Simulation summary

According to r2SCAN+rVV10, monoclinic Cs2 S14 Sn1 (P21/c, #14) has a minimum S–S interatomic distance of 2.04 angstrom, a nearest-neighbour Sn–S distance of 2.59 angstrom and a nearest-neighbour Cs–S distance of 3.52 angstrom.
At the r²SCAN level, tetragonal Hf2 Ir9 Zr1 (P4/mmm, #123) shows a minimum Ir–Ir interatomic distance of 2.78 angstrom, a nearest-neighbour Hf–Ir distance of 2.79 angstrom and a nearest-neighbour Zr–Ir distance of 2.79 angstrom.
At the r2SCAN+rVV10 level, monoclinic Cl5 Np1 Sn1 (P21/m, #11) shows a nearest-neighbour Np–Cl distance of 2.67 angstrom and a nearest-neighbour Sn–Cl distance of 2.68 angstrom.
According to r2SCAN+U, orthorhombic Co1 Cu2 La1 O7 Ra2 (Pmmm, #47) has a nearest-neighbour Co–O distance of 1.79 angstrom, a nearest-neighbour Cu–O distance of 1.97 angstrom, a nearest-neighbour La–O distance of 2.52 angstrom and a nearest-neighbour Ra–O distance of 2.82 angstrom.
According to r²SCAN, tetragonal Ag2 Cr1 Pd5 (I4/mmm, #139) has a nearest-neighbour Cr–Pd distance of 2.73 angstrom, a minimum Pd–Pd interatomic distance of 2.73 angstrom and a minimum Ag–Ag interatomic distance of 2.79 angstrom.
At the r2SCAN+rVV10 level, monoclinic C10H12BrNO2 (P21, #4) shows a nearest-neighbour H–N distance of 1.03 angstrom, a nearest-neighbour C–H distance of 1.08 angstrom, a nearest-neighbour C–O distance of 1.24 angstrom, a minimum C–C interatomic distance of 1.38 angstrom and a nearest-neighbour C–Br distance of 1.90 angstrom.
According to r²SCAN, tetragonal Cu3 Ti1 Zn4 (P4/mmm, #123) has a nearest-neighbour Cu–Zn distance of 2.54 angstrom and a nearest-neighbour Ti–Zn distance of 2.67 angstrom.
According to r²SCAN, monoclinic O6 P2 Sr1 (P21/c, #14) has a nearest-neighbour P–O distance of 1.49 angstrom and a nearest-neighbour Sr–O distance of 2.50 angstrom.